Calculated properties

Calculations on I on As's site in zinc-blende AlAs (space group F-43m) (with the pure elements as reservoirs) with rev-vdW-DF2 with HSE06 band edges (remark: not converged with the cell's size; not checked against measurements) yield a defect formation enthalpy with the Fermi energy at midgap of 1.87 eV and a most stable charge state with the Fermi level at midgap of 2 e.

Calculations on a Hf-for-Pb substitution (Hf_Pb) in tetragonal lead titanate (space group #99) (atoms exchanged with reservoirs of the pure elements) with rev-vdW-DF2 with HSE06 band edges (remark: not checked against measurements) yield a defect formation enthalpy with the Fermi energy at midgap of -4.99 eV and a most stable charge state with the Fermi level at midgap of 2 e.

Calculations on a Cl-for-O substitution (Cl_O) in ferroelectric lithium niobate (space group #161) (atoms exchanged with reservoirs of the pure elements) with HSE (remark: not checked against measurements) yield a defect formation enthalpy with the Fermi energy at midgap of 1.79 eV, a most stable charge state with the Fermi level at midgap of 1 e, a formation energy in the +1 charge state with the Fermi level at the valence band maximum of -0.82 eV and a formation energy in the 0 charge state with the Fermi level at the valence band maximum of 3.72 eV.

With rev-vdW-DF2 with HSE06 band edges, we obtain for a Na-for-Ba substitution (Na_Ba) in tetragonal barium titanate (space group #99) (atoms exchanged with reservoirs of the pure elements) (remark: the perfect host is probably unstable at 0 K; not checked against measurements) a defect formation enthalpy with the Fermi energy at midgap of 3.87 eV and a most stable charge state with the Fermi level at midgap of -1 e.

With r2SCAN with HSE06 band edges, we obtain for interstitial Cl (Cl_i) in 4H-silicon carbide (space group #186) (atoms exchanged with reservoirs of the pure elements) (remark: a lower state may be missing; not checked against measurements) a defect formation enthalpy with the Fermi energy at midgap of 8.24 eV and a most stable charge state with the Fermi level at midgap of 1 e.

Calculations on vanadium (V, which isn't a vacancy) on In's site in wurtzite InN (space group P63mc) (with the pure elements as reservoirs) with rev-vdW-DF2 with HSE06 band edges (remark: an unsure finite-size correction; not checked against measurements) yield a defect formation enthalpy with the Fermi energy at midgap of -3.92 eV and a most stable charge state with the Fermi level at midgap of 2 e.

Calculations on a La-for-Al substitution (La_Al) in alpha-alumina (atoms exchanged with reservoirs of the pure elements) with rev-vdW-DF2 with HSE06 band edges (remark: not converged with the cell's size; not checked against measurements) yield a defect formation enthalpy with the Fermi energy at midgap of 3.55 eV and a most stable charge state with the Fermi level at midgap of 0.00 e.

Calculations on an Y-for-Ta substitution (Y_Ta) in B-tantalum pentoxide (space group #15) (atoms exchanged with reservoirs of the pure elements) with rev-vdW-DF2 with HSE06 band edges (remark: not checked against measurements) yield a defect formation enthalpy with the Fermi energy at midgap of 1.02 eV and a most stable charge state with the Fermi level at midgap of -2 e.

With rev-vdW-DF2 with HSE06 band edges, we obtain for interstitial As (As_i) in cubic perovskite strontium titanate (atoms exchanged with reservoirs of the pure elements) (remark: a lower state may be missing; not checked against measurements) a defect formation enthalpy with the Fermi energy at midgap of 3.17 eV and a most stable charge state with the Fermi level at midgap of 3 e.

Calculations on a P-for-O substitution (P_O) in monoclinic hafnium oxide (space group #14) (Wyckoff position 4e, coordinated by 3 Hf and 1 O at 2.19 Å on average, Δμi = 0 for all elements (elemental references)) with rev-vdW-DF2 with HSE06 band edges (remark: not checked against measurements) yield a defect formation enthalpy with the Fermi energy at midgap of 7.66 eV and a most stable charge state with the Fermi level at midgap of 1 e.

With HSE, we obtain for a Cl-for-S substitution (Cl_S) in 1T-hafnium disulfide (space group #164) (atoms exchanged with reservoirs of the pure elements) (remark: not checked against measurements) a defect formation enthalpy with the Fermi energy at midgap of -0.69 eV, a most stable charge state with the Fermi level at midgap of 1 e, a formation energy in the +1 charge state with the Fermi level at the valence band maximum of -1.61 eV and a formation energy in the 0 charge state with the Fermi level at the valence band maximum of 0.10 eV.

With r2SCAN+rVV10 with HSE06 band edges, we obtain for interstitial Ag (Ag_i) in 2H-tungsten disulfide (atoms exchanged with reservoirs of the pure elements) (remark: a lower state may be missing; not checked against measurements) a defect formation enthalpy with the Fermi energy at midgap of 2.13 eV and a most stable charge state with the Fermi level at midgap of 1 e.

With r2SCAN with HSE06 band edges, we obtain for interstitial Mg (Mg_i) in wurtzite aluminum nitride (atoms exchanged with reservoirs of the pure elements) (remark: a lower state may be missing; not checked against measurements) a defect formation enthalpy with the Fermi energy at midgap of 4.57 eV and a most stable charge state with the Fermi level at midgap of 2 e.

With r2SCAN+rVV10 with HSE06 band edges, we obtain for Ta on Al's site in In3AlAs4 (space group P-43m) (an ordered alloy, with the pure elements as reservoirs) (remark: not checked against measurements) a defect formation enthalpy with the Fermi energy at midgap of 2.12 eV and a most stable charge state with the Fermi level at midgap of 2 e.

With r2SCAN with HSE06 band edges, we obtain for In on Ca's site in CaF2 (space group Fm-3m) (with the pure elements as reservoirs) (remark: not checked against measurements) a defect formation enthalpy with the Fermi energy at midgap of 4.76 eV and a most stable charge state with the Fermi level at midgap of 1 e.

With HSE, we obtain for interstitial N (N_i) in rutile titanium dioxide (atoms exchanged with reservoirs of the pure elements) (remark: a lower state may be missing; not checked against measurements) a defect formation enthalpy with the Fermi energy at midgap of 3.18 eV, a most stable charge state with the Fermi level at midgap of 3 e, a formation energy in the +3 charge state with the Fermi level at the valence band maximum of -1.93 eV, a formation energy in the -1 charge state with the Fermi level at the valence band maximum of 6.76 eV and a formation energy in the -3 charge state with the Fermi level at the valence band maximum of 12.39 eV.

With HSE, we obtain for a S-for-O substitution (S_O) in alpha-tin monoxide (atoms exchanged with reservoirs of the pure elements) (remark: an unsure finite-size correction; not checked against measurements) a defect formation enthalpy with the Fermi energy at midgap of 3.21 eV, a most stable charge state with the Fermi level at midgap of 0.00 e and a formation energy in the 0 charge state with the Fermi level at the valence band maximum of 3.21 eV.

Calculations on a B-for-Zn substitution in ZnSe (chemical potentials referenced to the elemental phases) with rev-vdW-DF2 with HSE06 band edges (remark: not checked against measurements) yield a defect formation enthalpy with the Fermi energy at midgap of 2.19 eV and a most stable charge state with the Fermi level at midgap of 1 e.

With rev-vdW-DF2 with HSE06 band edges, we obtain for a Sb-for-Te substitution (Sb_Te) in α-tellurium dioxide (atoms exchanged with reservoirs of the pure elements) (remark: not checked against measurements) a defect formation enthalpy with the Fermi energy at midgap of -0.68 eV and a most stable charge state with the Fermi level at midgap of -1 e.

Calculations on a Si-for-S substitution (Si_S) in greenockite (cadmium sulfide) (atoms exchanged with reservoirs of the pure elements) with r2SCAN+rVV10 with HSE06 band edges (remark: not checked against measurements) yield a defect formation enthalpy with the Fermi energy at midgap of 4.52 eV and a most stable charge state with the Fermi level at midgap of 0.00 e.

Calculations on a H-for-N substitution (H_N) in wurtzite gallium nitride (atoms exchanged with reservoirs of the pure elements) with rev-vdW-DF2 with HSE06 band edges (remark: not checked against measurements) yield a defect formation enthalpy with the Fermi energy at midgap of 2.94 eV and a most stable charge state with the Fermi level at midgap of 2 e.

With rev-vdW-DF2 with HSE06 band edges, we obtain for Cl on P's site in In4AsP3 (space group P-43m) (an ordered alloy, with the pure elements as reservoirs) (remark: not checked against measurements) a defect formation enthalpy with the Fermi energy at midgap of -0.50 eV and a most stable charge state with the Fermi level at midgap of 2 e.

Calculations on interstitial H in rhombohedral Bi2Te3 (space group R-3m) (with the pure elements as reservoirs) with rev-vdW-DF2 with HSE06 band edges (remark: a lower state may be missing; not checked against measurements) yield a defect formation enthalpy with the Fermi energy at midgap of 0.90 eV and a most stable charge state with the Fermi level at midgap of 1 e.

With HSE, we obtain for Pb on Sn's site in rutile SnO2 (space group P42/mnm) (with the pure elements as reservoirs) (remark: not checked against measurements) a defect formation enthalpy with the Fermi energy at midgap of 2.95 eV, a most stable charge state with the Fermi level at midgap of 0.00 e and a formation energy in the 0 charge state with the Fermi level at the valence band maximum of 2.95 eV.

Calculations on Ga on B's site in h-BN (space group P63/mmc) (with the pure elements as reservoirs) with r2SCAN+rVV10 with HSE06 band edges (remark: not converged with the cell's size; not checked against measurements) yield a defect formation enthalpy with the Fermi energy at midgap of 4.44 eV and a most stable charge state with the Fermi level at midgap of 0.00 e.

With HSE, we obtain for interstitial Na (Na_i) in β-silicon nitride (atoms exchanged with reservoirs of the pure elements) (remark: a lower state may be missing; not checked against measurements) a defect formation enthalpy with the Fermi energy at midgap of 0.44 eV, a most stable charge state with the Fermi level at midgap of 1 e and a formation energy in the +1 charge state with the Fermi level at the valence band maximum of -2.44 eV.

With rev-vdW-DF2 with HSE06 band edges, we obtain for a Sn-for-Si substitution (Sn_Si) in FeSi-type ruthenium monosilicide (atoms exchanged with reservoirs of the pure elements) (remark: an unsure finite-size correction; not checked against measurements) a defect formation enthalpy with the Fermi energy at midgap of 2.08 eV and a most stable charge state with the Fermi level at midgap of 0.00 e.

Calculations on substitutional F (F_Si) in diamond cubic silicon (space group #227) (atoms exchanged with reservoirs of the pure elements) with rev-vdW-DF2 with HSE06 band edges (remark: not checked against measurements) yield a defect formation enthalpy with the Fermi energy at midgap of -0.21 eV and a most stable charge state with the Fermi level at midgap of 1 e.

Calculations on a Ga-for-Mg substitution (Ga_Mg) in magnesium aluminate spinel (atoms exchanged with reservoirs of the pure elements) with rev-vdW-DF2 with HSE06 band edges (remark: not checked against measurements) yield a defect formation enthalpy with the Fermi energy at midgap of 1.96 eV and a most stable charge state with the Fermi level at midgap of 1 e.

Calculations on interstitial Mo (Mo_i) in cubic ceria (atoms exchanged with reservoirs of the pure elements) with r2SCAN with HSE06 band edges (remark: a lower state may be missing; not checked against measurements) yield a defect formation enthalpy with the Fermi energy at midgap of -0.88 eV and a most stable charge state with the Fermi level at midgap of 2 e.

Calculations on Er on Cu's site in Cu2O (space group Pn-3m) (with the pure elements as reservoirs) with r2SCAN with HSE06 band edges (remark: not converged with the cell's size; the guest's 4f shell is frozen; not checked against measurements) yield a defect formation enthalpy with the Fermi energy at midgap of -3.17 eV and a most stable charge state with the Fermi level at midgap of 2 e.

Calculations on Ni on Ge's site in diamond-cubic Ge (space group Fd-3m) (with the pure elements as reservoirs) with HSE (remark: an unsure finite-size correction; a hybrid suits this metal reservoir poorly; not checked against measurements) yield a defect formation enthalpy with the Fermi energy at midgap of 1.27 eV, a most stable charge state with the Fermi level at midgap of -1 e, a formation energy in the 0 charge state with the Fermi level at the valence band maximum of 1.52 eV, a formation energy in the -1 charge state with the Fermi level at the valence band maximum of 1.66 eV and a formation energy in the -2 charge state with the Fermi level at the valence band maximum of 2.36 eV.